Computed values

r2SCAN+rVV10 and r2SCAN gives orthorhombic ZnCd2Te2Se in Cmc21 (remark: signs depend on the cell's orientation) a piezoelectric constant d15 of 5.5 pC/N, a piezoelectric constant d24 of 5.6 pC/N, a piezoelectric constant d31 of 1.7 pC/N, a piezoelectric constant d32 of 1.9 pC/N and a piezoelectric constant d33 of -3.3 pC/N.
DFT-r2SCAN gives orthorhombic GaLiSe2 in Pna21 (remark: signs depend on the cell's orientation) a piezoelectric constant d15 of -6.2 pC/N, a piezoelectric constant d24 of -2.6 pC/N, a piezoelectric constant d31 of -0.8 pC/N, a piezoelectric constant d32 of -2.5 pC/N and a piezoelectric constant d33 of 2.4 pC/N.
r2SCAN+U and HSE06 predicts that Ba3Fe3NbSi2O14 in P321 (remark: signs depend on the cell's orientation) has a piezoelectric constant d11 of -7.2 pC/N and a piezoelectric constant d14 of 2.7 pC/N.
r2SCAN+rVV10 and r2SCAN gives monoclinic GeAsP in P21 (remark: signs depend on the cell's orientation) a piezoelectric constant d14 of 4.8 pC/N, a piezoelectric constant d16 of -0.2 pC/N, a piezoelectric constant d21 of 0.3 pC/N, a piezoelectric constant d22 of 0.0 pC/N, a piezoelectric constant d23 of -3.3 pC/N and a piezoelectric constant d25 of 6.0 pC/N.
DFT-r2SCAN predicts that hexagonal K3Ta3O12B2 in P-62m (remark: signs depend on the cell's orientation) has a piezoelectric constant d11 of -1.7 pC/N.
DFT-r2SCAN predicts that sodalite-type Al6Ca4O13 (remark: signs depend on the cell's orientation) has a piezoelectric constant d14 of 8.5 pC/N.
DFT-r2SCAN gives monoclinic WCa2O5 in C2 (remark: signs depend on the cell's orientation) a piezoelectric constant d14 of -2.6 pC/N, a piezoelectric constant d16 of 0.5 pC/N, a piezoelectric constant d21 of -6.7 pC/N, a piezoelectric constant d22 of 19.0 pC/N, a piezoelectric constant d23 of -6.5 pC/N and a piezoelectric constant d25 of -5.9 pC/N.
DFT-r2SCAN gives orthorhombic Zn2HgS3 in Fdd2 (remark: signs depend on the cell's orientation) a piezoelectric constant d15 of -7.7 pC/N, a piezoelectric constant d24 of 8.4 pC/N, a piezoelectric constant d31 of -4.3 pC/N, a piezoelectric constant d32 of 3.9 pC/N and a piezoelectric constant d33 of 0.2 pC/N.